Simulation summary

isotropic Eliashberg theory in r²SCAN predicts that LaSiH (Cmcm) has an isotropic Eliashberg Tc (r2SCAN) of 0.0 K.
r2SCAN gives tetragonal CsNaO (#129) a calculated lowest direct bandgap of 2.45 eV.
HSE06 gives TlSr2SbO6 (R3) a calculated lowest direct bandgap of 3.42 eV, a density of 6.60 g/cm³ and a formation energy with respect to competing phases of 26 meV/atom.
r2SCAN predicts that Sb2O3 (Fd-3m) has a density of 5.37 g/cm³, a formation energy with respect to competing phases of -57 meV/atom and a cohesive energy Ec of 4.13 eV per atom. In experiments on it, the density is 5.5 g/cm³ (senarmontite, single crystal). In experiments on Sb2O3 (phase not stated), the cohesive energy is 4.14 eV per atom (heats of formation).
HSE06 predicts that rhombohedral K2Pd(OH)6 (#148) has a calculated lowest direct bandgap of 3.77 eV.
perturbation theory (r²SCAN) predicts that PbICl (Pnma) (temperature: 300, bands: hse06, carriers: holes, doping: 19) has an optical dielectric constant (AMSET input) of 6.6.
PBEsol, for the best-conducting or the mean polarisation gives hexagonal LuCuSi (#194) (wavelength: 633, thickness: 10) (remark: above a zero of ε1 at 0.63 eV that is too damped to count) an energy of the lowest-lying plasmon mode for the most conducting or the mean polarization of 15.75 eV.
r²SCAN+rVV10 gives monoclinic ZrO(OH)2·6H2O (#6) (nonmagnetic calculation) a density of 2.00 g/cm³ and a cohesive energy Ec of 4.04 eV per atom.
r2SCAN gives trigonal ScTi2N3 (#164) an enthalpy of formation of -2.02 eV per atom.
HSE06 gives orthorhombic NaLaSiO4 (#62) a calculated energy gap of 5.68 eV.
r²SCAN+rVV10 predicts that cubic GeS (#198) has a net magnetization of 0.00 Bohr magnetons per atom.
r2SCAN predicts that monoclinic MoO3·2H2O (#8) has a net magnetization of 0.00 Bohr magnetons per atom.
r²SCAN+rVV10 predicts that orthorhombic ZrCl2F (#63) has a calculated energy gap of 0.00 eV.
r²SCAN, averaged at 300 K predicts that PbBi4Te7 (P-3m1) has an average hole effective mass of 0.17 m₀.
r2SCAN gives orthorhombic CsTaMoO6 (#46) (remark: without LO-TO splitting) an ω_max(Γ) of 954 cm-1.
r2SCAN gives Zr2BS MAX phase a net magnetization of 0.00 Bohr magnetons per atom.
r2SCAN predicts that tetragonal NiPd2Be3 (#123) has a density of 8.00 g/cm³, a formation energy with respect to competing phases of 19 meV/atom, a cohesive energy Ec of 4.56 eV per atom and a D(EF) of 0.33 per eV per atom.
HSE06 gives TiO2(B) a calculated energy gap of 4.35 eV. As measured, it has a band gap of 3.0 eV (TiO2 (B), n-type).
DD-RSH-CAM with spin-orbit coupling gives monoclinic In2GaAlP4 (#7) a calculated energy gap of 2.36 eV. Experimentally, Al0.25Ga0.25In0.5P (alloy, F-43m) has a band gap of 2.25 eV (disordered alloy, at direct-indirect crossover composition).
r2SCAN predicts that Zn7Al (R-3m) has an enthalpy of formation of 0.03 eV per atom.
HSE06 predicts that orthorhombic Cu2SO4 (#70) has a calculated lowest direct bandgap of 3.07 eV.
r2SCAN gives tetragonal NaDyPb2 (#139) a density of 9.14 g/cm³ and a D(EF) of 0.344 per eV per atom.
PBEsol predicts that cubic LuIn3 (#221) has a ρ(300 K) of 11.5 μΩ-cm. In the lab, it shows a resistivity of 13.6 μΩ cm (AuCu3 type, single crystal, 300 K, four-probe dc).
PBE0 gives rhombohedral BaCaNH (#160) a calculated energy gap of 3.47 eV.